Computed values

Calculations on a neutral Zn-on-Mg antisite (12-fold site) in tetragonal Mg2ScZn (P4mm) (32-atom cell, from the pure elements) with r2SCAN meta-GGA yield an E_f of -0.07 eV. Calculations on a neutral Ca-on-Si antisite (site 2 of 3) in Ca2RuPt3Si4 (P-4m2) (40-atom cell, from the pure elements) with rMS-RPBEl (remark: doubtful: it includes the strain energy of another functional's geometry) yield an E_f of 1.42 eV.